## underdense amorphous InGaZnO4 of density 5.24 g/cm³, O atom (bonded to 2 In and 1 Ga; 2.73 Å from the defect) at an O vacancy (charge +2; the missing O was bonded to 1 In, 1 Ga and 1 Zn; nearest metals In at 2.3 Å, Zn at 2.4 Å, Ga at 2.8 Å, In at 3.1 Å and Ga at 3.4 Å)
LAK on r2SCAN geometries results
remark: such values missed their lab check; a learned potential made the glass
nuclear quadrupole coupling constant C_Q of ¹⁷O: 4.25 MHz